Calculated properties

formula	symmetry	functional	remark	result
In2AsSeI	Pmn2_1	r²SCAN+rVV10	or more	hole effective mass in the heaviest direction 50 mₑ
ZrCd3Se2Cl6	P2	a calculation of effective masses (r²SCAN on HSE06+D3's structure, without spin-orbit coupling)	or more	hole effective mass in the heaviest direction 50 mₑ
Bi2InLiCs2	Ibam	r²SCAN+rVV10	-	hole effective mass in the heaviest direction 2.62 mₑ; energy separation to the next band at the valence band maximum 0.13 eV; minimum CB to CB+1 separation ΔE_min around the CBM 0.13 eV; minimum splitting between the top two valence bands near the VBM 0.08 eV; mean effective mass m* of the heavier charge carrier 0.51 mₑ; electron–hole directional contrast 1.6
MnBaAsF	P4/nmm	r²SCAN+rVV10	or more	hole effective mass in the heaviest direction 50 mₑ
orthorhombic zinc tin nitride	Pna2_1	r²SCAN+rVV10	-	hole effective mass in the heaviest direction 1.97 mₑ; energy separation to the next band at the valence band maximum 0.04 eV; minimum CB to CB+1 separation ΔE_min around the CBM 2.67 eV; minimum splitting between the top two valence bands near the VBM 0.00 eV; mean effective mass m* of the heavier charge carrier 1.31 mₑ
Cd2(SO4)S	I-42d	r2SCAN meta-GGA	-	hole effective mass in the heaviest direction 22.39 mₑ; energy separation to the next band at the valence band maximum 0.00 eV; minimum CB to CB+1 separation ΔE_min around the CBM 2.67 eV; minimum splitting between the top two valence bands near the VBM 0.00 eV
GST124	R3m	r2SCAN meta-GGA	-	hole effective mass in the heaviest direction 0.89 mₑ; hole density-of-states effective mass 0.30 mₑ; energy separation to the next band at the valence band maximum 1.30 eV; minimum splitting between the top two valence bands near the VBM 0.60 eV; n-type Nv*K* 21.2
pyrochlore yttrium pyrogermanate	-	r2SCAN meta-GGA	-	hole effective mass in the heaviest direction 2.58 mₑ; energy separation to the next band at the valence band maximum 0.16 eV; minimum CB to CB+1 separation ΔE_min around the CBM 1.41 eV; minimum splitting between the top two valence bands near the VBM 0.00 eV; energy of the lowest opposite-spin conduction state above the conduction band minimum 0.00 eV; splitting between the spin-up and spin-down valence band maxima 0.00 eV
Sn2K2O3	R-3m	r2SCAN meta-GGA	-	hole effective mass in the heaviest direction 19.06 mₑ; hole density-of-states effective mass 16.42 mₑ; energy separation to the next band at the valence band maximum 0.58 eV; minimum splitting between the top two valence bands near the VBM 0.43 eV
ThCa2P2Br2	R-3m	r²SCAN+rVV10	or more	hole effective mass in the heaviest direction 50 mₑ
SnCaP2	I-42d	r2SCAN meta-GGA	-	hole effective mass in the heaviest direction 1.21 mₑ; energy separation to the next band at the valence band maximum 0.77 eV; minimum CB to CB+1 separation ΔE_min around the CBM 0.00 eV; minimum splitting between the top two valence bands near the VBM 0.68 eV; mean effective mass m* of the heavier charge carrier 0.88 mₑ
BiBa2TlS4	P2/c	r²SCAN+rVV10	-	hole effective mass in the heaviest direction 4.91 mₑ; energy separation to the next band at the valence band maximum 0.28 eV; minimum CB to CB+1 separation ΔE_min around the CBM 0.00 eV; minimum splitting between the top two valence bands near the VBM 0.06 eV; mean effective mass m* of the heavier charge carrier 0.51 mₑ
ordered PbZr0.5Ti0.5O3	P4mm	a calculation of effective masses (r²SCAN on HSE06's structure, without spin-orbit coupling)	-	hole effective mass in the heaviest direction 1.38 mₑ; energy separation to the next band at the valence band maximum 0.87 eV; minimum CB to CB+1 separation ΔE_min around the CBM 0.64 eV; minimum splitting between the top two valence bands near the VBM 0.63 eV
FeTlS2	I-4m2	r²SCAN+rVV10	or more	hole effective mass in the heaviest direction 50 mₑ
inverse spinel magnesium orthostannate	Imma	r2SCAN meta-GGA	or more	hole effective mass in the heaviest direction 50 mₑ
ZnSiAsP	Pmm2	r2SCAN meta-GGA	-	hole effective mass in the heaviest direction 7.16 mₑ; hole density-of-states effective mass 0.75 mₑ; energy separation to the next band at the valence band maximum 0.39 eV; minimum splitting between the top two valence bands near the VBM 0.29 eV; electron–hole directional contrast 12.6; mean effective mass m* of the heavier charge carrier 0.30 mₑ
ordered ZnGe0.5Si0.5As2	C2	r²SCAN+rVV10	-	hole effective mass in the heaviest direction 0.37 mₑ; energy separation to the next band at the valence band maximum 0.13 eV; minimum CB to CB+1 separation ΔE_min around the CBM 0.01 eV; minimum splitting between the top two valence bands near the VBM 0.05 eV; energy of the lowest opposite-spin conduction state above the conduction band minimum 0.00 eV; splitting between the spin-up and spin-down valence band maxima 0.00 eV
HfSeS2	Pm	r²SCAN+D4	or more	hole effective mass in the heaviest direction 50 mₑ
In3AlAs2Te3	Cm	a calculation of effective masses (r²SCAN on HSE06's structure, without spin-orbit coupling)	or more	hole effective mass in the heaviest direction 50 mₑ
LuInGa2O6	P31m	r2SCAN meta-GGA	-	hole effective mass in the heaviest direction 6.67 mₑ; energy separation to the next band at the valence band maximum 0.21 eV; minimum CB to CB+1 separation ΔE_min around the CBM 1.59 eV; minimum splitting between the top two valence bands near the VBM 0.03 eV; energy of the lowest opposite-spin conduction state above the conduction band minimum 0.00 eV; splitting between the spin-up and spin-down valence band maxima 0.00 eV
ThCrKS4	I4mm	r²SCAN+rVV10	-	hole effective mass in the heaviest direction 5.65 mₑ; energy separation to the next band at the valence band maximum 0.00 eV; minimum CB to CB+1 separation ΔE_min around the CBM 0.08 eV; minimum splitting between the top two valence bands near the VBM 0.00 eV
VZn2N3	Cmc2_1	r2SCAN meta-GGA	-	hole effective mass in the heaviest direction 2.38 mₑ; energy separation to the next band at the valence band maximum 0.94 eV; minimum CB to CB+1 separation ΔE_min around the CBM 0.50 eV; minimum splitting between the top two valence bands near the VBM 0.58 eV; energy of the lowest opposite-spin conduction state above the conduction band minimum 0.00 eV; splitting between the spin-up and spin-down valence band maxima 0.00 eV
Bi2AgK5	R-3m	r²SCAN+rVV10	-	hole effective mass in the heaviest direction 2.99 mₑ; energy separation to the next band at the valence band maximum 0.00 eV; minimum CB to CB+1 separation ΔE_min around the CBM 1.86 eV; minimum splitting between the top two valence bands near the VBM 0.00 eV; mean effective mass m* of the heavier charge carrier 2.29 mₑ; electron–hole directional contrast 1.5
half-Heusler MgLiSb	-	r2SCAN meta-GGA	-	hole effective mass in the heaviest direction 0.48 mₑ; energy separation to the next band at the valence band maximum 0.00 eV; minimum CB to CB+1 separation ΔE_min around the CBM 0.91 eV; minimum splitting between the top two valence bands near the VBM 0.00 eV